DFT results

According to HISS, an O vacancy with added F near the interface of amorphous Al2O3 on amorphous SiO2 (5.2 Å into the amorphous Al2O3 from interface 1) (remark: one site in one model; the glass itself may hold the carrier; includes a wider rearrangement of the stack; the same calculation in HSE06 missed its lab check) has a (+1/-1) charge transition level above the VBM of amorphous Al2O3 of 5.95 eV.